Q: What does PBE+D3(BJ) give for Ca2PF (P-3m1)?
A: The hole conductivity effective mass (directional harmonic mean) is 0.448 m_e.

Q: What does RPBE+U give for gamma-copper iodide (F-43m) ((111) in-plane biaxial strain of -2%)?
A: The hole conductivity effective mass (directional harmonic mean) is 0.524 m_e, the ΔE vs. the undeformed cell is 4.656 meV per atom and the average in-plane stress (tensile positive) is -1.192 GPa.
Measurements on unstrained CuI (γ, F-43m) find a hole mass of 1.4 m_e.

Q: What does GGA-PBEsol give for LiCaPbNbO6 (F-43m) (remark: doubtful)?
A: The hole conductivity effective mass (directional harmonic mean) is 1.456 m_e.

Task: estimate the vdW-DF-C09 result for ScAgBr4 (P2/m).
Answer: hole conductivity effective mass (directional harmonic mean) 0.945 m_e